Formula  Symmetry  System  Functional  Remark  Result
BeZnSeTe  Pmm2  (010) plane strained biaxially by -3%  DFT (r2SCAN)  -  mean atomic volume 22 A^3/atom
Ag2CO3  P21/m  -0.75% uniaxial strain along [100]  DFT (PBEsol)  -  energy difference ΔE with respect to the unstrained lattice 0.161 meV per atom; σ (uniaxial, tension positive) -0.299 GPa
Li₇Ni₂  P3̄1m  with the lattice vectors of Li₇Au₂  MS2  -  D(E) averaged from about 0.2 eV below to about 0.2 eV above E_F 0.644 states/eV per atom
CdZnTe₂  Pna2₁  -3.6% strain along the [001] axis, no transverse cell relaxation  DFT (r2SCAN)  -  CBM effective mass 0.11 m₀
CuSnBi  R-3m  -  DFT-LDA  doubtful  D(E) averaged from about 0.2 eV below to about 0.2 eV above E_F 0.385 states/eV per atom
V₃Al  P4/mmm  -  DFT-LDA  -  mean atomic volume 13 A^3/atom
Ba4TiRuO8  Cmmm  -  DFT (PBEsol)  -  computed bandgap energy 0.0 eV
BaTa₂Sb₂O₁₁  Cm  -  hybrid DFT (HSE06)  -  computed bandgap energy 4.2 eV
Pt₂Al₃  P3̄m1  +2.4% strain along the [0001] axis, no transverse cell relaxation  MEAM (force field)  -  energy difference ΔE with respect to the unstrained lattice 7.936 meV per atom; σ (uniaxial, tension positive) 6.204 GPa
Te₂Se  R3m  (0001) plane strained biaxially by -2.4%  PET-OMat-S+D3(BJ) (machine-learned potential)  -  mean atomic volume 28 A^3/atom
NbMoRuCo  F4̄3m  +1.2% [111] uniaxial strain  DFT (r2SCAN)  -  magnetic moment 0.7 Bohr magnetons per atom
ZnYAlSeTe3  P1  -  DFT (PBEsol)  -  theoretical density 5.095 g/cm³; average nearest-neighbor distance 2.548 Å; a 5.665 Å; cell length b 5.773 Å; length of lattice vector c 6.751 Å; mean bond length between the Y site and its 4 nearest neighbours 3.007 Å